Calculated properties

| Formula | System | Functional | Remark | Result |
|---|---|---|---|---|
| reaction Ru(CH3C(CH2)CC(CH2)CH3)(EtCp)* → Ru(EtCp)* + CH3C(CH2)CC(CH2)CH3* on Ru(10-11) | - | harmonic transition-state theory on r2SCAN+rVV10//rev-vdW-DF2 | the same calculation in rev-vdW-DF2 missed its lab check on barriers | log₁₀ of the forward rate constant kf (s⁻¹) at 200 °C 9.8; log₁₀ of the forward rate constant kf (s⁻¹) at 300 °C 10.4; log₁₀ of the forward rate constant kf (s⁻¹) at 400 °C 10.8; log10 of the backward rate constant in site⁻¹ s⁻¹ at 300 °C and unit coverages 3.3 |
| the reaction Al(N(CH3)2)(acac)* → Al(N(CH3)2)* + acac* on Al/Sc-terminated Al3Sc(111) | acac: acetylacetonate | harmonic transition-state theory on rev-vdW-DF2 | this method missed its lab check on barriers; DFT didn't follow the whole path | log₁₀ of the forward rate constant kf (s⁻¹) at 200 °C 3.7; log₁₀ of the forward rate constant kf (s⁻¹) at 300 °C 5.3; log₁₀ of the forward rate constant kf (s⁻¹) at 400 °C 6.5; log10 of the backward rate constant in site⁻¹ s⁻¹ at 300 °C and unit coverages 7.4 |
| the reaction SiH2SiH2* → 2 SiH2* on Si-terminated IrSi(011) (axes b < a < c) | - | harmonic transition-state theory on rev-vdW-DF2 | this method missed its lab check on barriers; an adsorbate has partly split; a pose with a barely broken bond is lower | log₁₀ of the forward rate constant kf (s⁻¹) at 200 °C 7.5; log₁₀ of the forward rate constant kf (s⁻¹) at 300 °C 8.5; log₁₀ of the forward rate constant kf (s⁻¹) at 400 °C 9.1 |
| CH₂OH* → CH₂* + OH* on Si-terminated tetragonal MoSi₂(112) | - | harmonic transition-state theory on RPBE//rev-vdW-DF2 | - | log₁₀ of the forward rate constant kf (s⁻¹) at 200 °C 0.8; log₁₀ of the forward rate constant kf (s⁻¹) at 300 °C 2.8; log₁₀ of the forward rate constant kf (s⁻¹) at 400 °C 4.2; log10 of the backward rate constant in site⁻¹ s⁻¹ at 300 °C and unit coverages -8.3 |
| the reaction MeCpH* → (MeCp)* + H* on Rh(111) | MeCpH: 1-methylcyclopentadiene | harmonic transition-state theory on optB88-vdW//rev-vdW-DF2 | the same calculation in rev-vdW-DF2 missed its lab check on barriers | log₁₀ of the forward rate constant kf (s⁻¹) at 200 °C 9.6; log₁₀ of the forward rate constant kf (s⁻¹) at 300 °C 10.3; log₁₀ of the forward rate constant kf (s⁻¹) at 400 °C 10.7; log10 of the backward rate constant in site⁻¹ s⁻¹ at 300 °C and unit coverages 4.9; log10 of the reaction probability per incident gas molecule at 300 °C 0.0 |
| the reaction CH3CH(CH3)NCHCHNC(CH3)CH3* → CH3CH(CH3)NCHCHNC(CH2)CH3* + H* on Al/Co-terminated CoAl(110) | - | harmonic transition-state theory on r2SCAN+rVV10//rev-vdW-DF2 | the same calculation in rev-vdW-DF2 missed its lab check on barriers; the program warned about an electronic state; the slab's lower magnetic state isn't used | log₁₀ of the forward rate constant kf (s⁻¹) at 200 °C 7.7; log₁₀ of the forward rate constant kf (s⁻¹) at 300 °C 8.8; log₁₀ of the forward rate constant kf (s⁻¹) at 400 °C 9.5; log10 of the backward rate constant in site⁻¹ s⁻¹ at 300 °C and unit coverages -0.2 |
| the reaction AlH3I* + Cu* → AlH2I* + CuH* on Al-terminated θ-CuAl2(001) | - | harmonic transition-state theory on r2SCAN+rVV10//rev-vdW-DF2 | the same calculation in rev-vdW-DF2 missed its lab check on barriers; the surface itself rearranges | log10 of the site-normalized forward rate constant in s⁻¹ at unit coverages, 200 °C 8.8; log10 of the site-normalized forward rate constant in s⁻¹ at unit coverages, 300 °C 9.6; log10 of the site-normalized forward rate constant in s⁻¹ at unit coverages, 400 °C 10.2 |
| Pt(CH₂CHCH₂)₂* → Pt(CH₂CHCH₂)(CH₂CHCH)* + H* step on the Si-terminated PtSi(011) slab (axes b < a < c) | - | harmonic transition-state theory on optB88-vdW//rev-vdW-DF2 | the same calculation in rev-vdW-DF2 missed its lab check on barriers; the barrier may be too low, as DFT didn't follow the whole path | log₁₀ of the forward rate constant kf (s⁻¹) at 200 °C 3.0; log₁₀ of the forward rate constant kf (s⁻¹) at 300 °C 4.6; log₁₀ of the forward rate constant kf (s⁻¹) at 400 °C 5.8; log10 of the backward rate constant in site⁻¹ s⁻¹ at 300 °C and unit coverages 2.7; log10 of the reaction probability per incident gas molecule at 300 °C 0.0 |
| the reaction NH3* + I* → NH2* + HI* on Al/Rh-terminated RhAl(110) | - | harmonic transition-state theory on optB88-vdW//rev-vdW-DF2 | the same calculation in rev-vdW-DF2 missed its lab check on barriers | log10 of the site-normalized forward rate constant in s⁻¹ at unit coverages, 200 °C -4.8; log10 of the site-normalized forward rate constant in s⁻¹ at unit coverages, 300 °C -1.9; log10 of the site-normalized forward rate constant in s⁻¹ at unit coverages, 400 °C 0.1; log10 of the backward rate constant in site⁻¹ s⁻¹ at 300 °C and unit coverages 11.8 |
| Al(N(CH₃)₂)2Cl* decomposition to Al(N(CH₃)₂)Cl* and N(CH₃)₂* on the Al-terminated (110) surface of Al₃Ta | - | harmonic transition-state theory on rev-vdW-DF2 | this method missed its lab check on barriers | log₁₀ of the forward rate constant kf (s⁻¹) at 200 °C 3.1; log₁₀ of the forward rate constant kf (s⁻¹) at 300 °C 4.9; log₁₀ of the forward rate constant kf (s⁻¹) at 400 °C 6.2; log10 of the backward rate constant in site⁻¹ s⁻¹ at 300 °C and unit coverages 7.2; log10 of the reaction probability per incident gas molecule at 300 °C 0.0 |
| reaction tmm* → CH2C(CH)CH2* + H* on N-terminated ε-TaN(10-11) | tmm: trimethylenemethane | harmonic transition-state theory on optB88-vdW//rev-vdW-DF2 | the same calculation in rev-vdW-DF2 missed its lab check on barriers | log₁₀ of the forward rate constant kf (s⁻¹) at 200 °C 4.0; log₁₀ of the forward rate constant kf (s⁻¹) at 300 °C 5.5; log₁₀ of the forward rate constant kf (s⁻¹) at 400 °C 6.6; log10 of the backward rate constant in site⁻¹ s⁻¹ at 300 °C and unit coverages 2.4 |
| HCl(a) → Cl(a) + H(a) dissociation step on the Cu(111) facet | - | harmonic transition-state theory on optB88-vdW//rev-vdW-DF2 | the same calculation in rev-vdW-DF2 missed its lab check on barriers | log₁₀ of the forward rate constant kf (s⁻¹) at 200 °C 10.1; log₁₀ of the forward rate constant kf (s⁻¹) at 300 °C 10.4; log₁₀ of the forward rate constant kf (s⁻¹) at 400 °C 10.6; log10 of the backward rate constant in site⁻¹ s⁻¹ at 300 °C and unit coverages 2.9; log10 of the reaction probability per incident gas molecule at 300 °C -1.3 |
| the reaction AlH2(CH2CHCH2)* → AlH2* + CH2CHCH2* on Al/Ir-terminated IrAl(110) | - | harmonic transition-state theory on r2SCAN+rVV10//rev-vdW-DF2 | the same calculation in rev-vdW-DF2 missed its lab check on barriers; a bond is so stretched that an adsorbate may be little more than its pieces; the barrier may be far too high, as the path may not begin at the reactant's lowest pose; an earlier saddle may be higher | log₁₀ of the forward rate constant kf (s⁻¹) at 200 °C -4.9; log₁₀ of the forward rate constant kf (s⁻¹) at 300 °C -2.2; log₁₀ of the forward rate constant kf (s⁻¹) at 400 °C -0.2; log10 of the backward rate constant in site⁻¹ s⁻¹ at 300 °C and unit coverages -4.3 |
| reaction Ti(N(CH3)2)(NH2)(Cp)* + H* → Ti(NH2)(Cp)* + HN(CH3)2* on N/Ti-terminated TiN(100) | - | harmonic transition-state theory on rev-vdW-DF2 | this method missed its lab check on barriers; the saddle is only one stage's, and another may be higher; DFT didn't follow the whole path | log10 of the site-normalized forward rate constant in s⁻¹ at unit coverages, 200 °C -2.3; log10 of the site-normalized forward rate constant in s⁻¹ at unit coverages, 300 °C 0.4; log10 of the site-normalized forward rate constant in s⁻¹ at unit coverages, 400 °C 2.2; log10 of the backward rate constant in site⁻¹ s⁻¹ at 300 °C and unit coverages 3.8 |
| ZnCl(a) → Zn(a) + Cl(a) dissociation step on the Mo(110) facet | - | harmonic transition-state theory on RPBE//rev-vdW-DF2 | - | log₁₀ of the forward rate constant kf (s⁻¹) at 200 °C 12.1; log₁₀ of the forward rate constant kf (s⁻¹) at 300 °C 12.2; log₁₀ of the forward rate constant kf (s⁻¹) at 400 °C 12.3; log10 of the backward rate constant in site⁻¹ s⁻¹ at 300 °C and unit coverages 8.2 |
| reaction Ir(hfac)* → Ir* + hfac* on Ir(111) | hfac: hexafluoroacetylacetonate | harmonic transition-state theory on rev-vdW-DF2 | this method missed its lab check on barriers; the barrier may be too low, as DFT didn't follow the whole path; DFT didn't follow the whole path | log₁₀ of the forward rate constant kf (s⁻¹) at 200 °C -1.1; log₁₀ of the forward rate constant kf (s⁻¹) at 300 °C 1.4; log₁₀ of the forward rate constant kf (s⁻¹) at 400 °C 3.2; log10 of the backward rate constant in site⁻¹ s⁻¹ at 300 °C and unit coverages 6.4 |
| dissociation of adsorbed C₂H₄ into 2 adsorbed CH₂ on Si-terminated TiSi(210) (b < c < a setting) | - | harmonic transition-state theory on r2SCAN+rVV10//rev-vdW-DF2 | the same calculation in rev-vdW-DF2 missed its lab check on barriers | log₁₀ of the forward rate constant kf (s⁻¹) at 200 °C 0.7; log₁₀ of the forward rate constant kf (s⁻¹) at 300 °C 2.8; log₁₀ of the forward rate constant kf (s⁻¹) at 400 °C 4.3; log10 of the backward rate constant in site⁻¹ s⁻¹ at 300 °C and unit coverages -1.2; log10 of the reaction probability per incident gas molecule at 300 °C -6.5 |
| H loss from adsorbed SiH₂Cl₂ to give SiHCl₂* and H* on the Co/Si termination of CoSi(100) after preadsorption of 8.5 Cl atoms nm⁻² | surface cell area 1.17 nm² | harmonic transition-state theory on r2SCAN+rVV10//rev-vdW-DF2 | the same calculation in rev-vdW-DF2 missed its lab check on clean surfaces' barriers; the surface itself rearranges; it may split as it lands; the energy of spin polarization is rev-vdW-DF2's; getting through the layer probably has a higher barrier; the slab's lower magnetic state isn't used | log₁₀ of the forward rate constant kf (s⁻¹) at 200 °C 0.1; log₁₀ of the forward rate constant kf (s⁻¹) at 300 °C 2.1; log₁₀ of the forward rate constant kf (s⁻¹) at 400 °C 3.5 |
| the reaction SiClF* → SiF* + Cl* on Si/Ti-terminated C54-TiSi2(131) (axes a < b < c) | - | harmonic transition-state theory on optB88-vdW//rev-vdW-DF2 | the same calculation in rev-vdW-DF2 missed its lab check on barriers; no saddle was found on the path | log₁₀ of the forward rate constant kf (s⁻¹) at 200 °C 13.0; log₁₀ of the forward rate constant kf (s⁻¹) at 300 °C 13.1; log₁₀ of the forward rate constant kf (s⁻¹) at 400 °C 13.1; log10 of the backward rate constant in site⁻¹ s⁻¹ at 300 °C and unit coverages 8.3 |
| fragmentation of surface-bound SiCl₃N(C(CH₃)(NCH₃))(CH₃) into SiCl₃ and N,N'-dimethylacetamidinate (Me-amd) adsorbates on δ-Ni₂Si(100) with nickel termination (lattice constants b < a < c) | Me-amd: N,N'-dimethylacetamidinate | harmonic transition-state theory on r2SCAN+rVV10//rev-vdW-DF2 | the same calculation in rev-vdW-DF2 missed its lab check on barriers; a lower, chelated state may have been missed; DFT didn't follow the whole path; further bonds break past the saddle | log₁₀ of the forward rate constant kf (s⁻¹) at 200 °C 8.6; log₁₀ of the forward rate constant kf (s⁻¹) at 300 °C 9.2; log₁₀ of the forward rate constant kf (s⁻¹) at 400 °C 9.6 |
| step in which adsorbed CH₃CH₂C(O)CCHCHCH and adsorbed O react to give adsorbed CH₃CH₂C(O)CCHCHC and adsorbed OH on Co(0001) | - | harmonic transition-state theory on RPBE//rev-vdW-DF2 | - | log10 of the site-normalized forward rate constant in s⁻¹ at unit coverages, 200 °C 1.9; log10 of the site-normalized forward rate constant in s⁻¹ at unit coverages, 300 °C 3.8; log10 of the site-normalized forward rate constant in s⁻¹ at unit coverages, 400 °C 5.2; log10 of the backward rate constant in site⁻¹ s⁻¹ at 300 °C and unit coverages 5.3 |
| reaction AlCl* + H* → Al* + HCl* on Al-terminated γ-TiAl(110) | - | harmonic transition-state theory on rev-vdW-DF2 | this method missed its lab check on barriers | log10 of the site-normalized forward rate constant in s⁻¹ at unit coverages, 200 °C -14.0; log10 of the site-normalized forward rate constant in s⁻¹ at unit coverages, 300 °C -9.2; log10 of the site-normalized forward rate constant in s⁻¹ at unit coverages, 400 °C -5.8; log10 of the backward rate constant in site⁻¹ s⁻¹ at 300 °C and unit coverages 11.2 |
| *CHNH → *HCN + *H on Mo₅Si₃(110) (Si-terminated) | - | harmonic transition-state theory on r2SCAN+rVV10//rev-vdW-DF2 | the same calculation in rev-vdW-DF2 missed its lab check on barriers | log₁₀ of the forward rate constant kf (s⁻¹) at 200 °C 0.1; log₁₀ of the forward rate constant kf (s⁻¹) at 300 °C 2.5; log₁₀ of the forward rate constant kf (s⁻¹) at 400 °C 4.1; log10 of the backward rate constant in site⁻¹ s⁻¹ at 300 °C and unit coverages 1.9 |
| dissociation of adsorbed PF into adsorbed F and P on Ni/Si-terminated NiSi(111) | - | harmonic transition-state theory on optB88-vdW//rev-vdW-DF2 | the same calculation in rev-vdW-DF2 missed its lab check on barriers | log₁₀ of the forward rate constant kf (s⁻¹) at 200 °C 8.8; log₁₀ of the forward rate constant kf (s⁻¹) at 300 °C 9.4; log₁₀ of the forward rate constant kf (s⁻¹) at 400 °C 9.9; log10 of the backward rate constant in site⁻¹ s⁻¹ at 300 °C and unit coverages -5.8 |